DFT results

## Sr2PbSn3O6, sheet
BLYP results
remark: doubtful: the cell and its end members may not have kept one structure
enthalpy of mixing from the two-dimensional end members PbSnO2 and SrSnO2 of the same structure type: -15.18 meV atom⁻¹